r²SCAN on HSE06 geometries predicts that the Coᵢ-B_Si associate in diamond cubic elemental silicon (charge 0, spin 1, about C3v symmetry, nucleus: Si with 4 Si at 2.36 to 2.39 Å and 1 Co at 2.79 Å, 2.79 Å from the atom with the most spin, mean of 3 alike) (remark: the isotropic part lacks core polarization) has an isotropic ²⁹Si hyperfine parameter A_iso of -11.9 MHz and a ²⁹Si dipolar hyperfine coupling T (A∥ = a_iso + 2T) of -1.31 MHz.